Simulation summary

ordered Hg0.5Cd0.5Te (Pmn21), Li dopant on a Cd site (Li_Cd), optimal growth conditions for forming the defect by r2SCAN+rVV10 with HSE06 band edges -> defect formation enthalpy with the Fermi energy at midgap 0.28 eV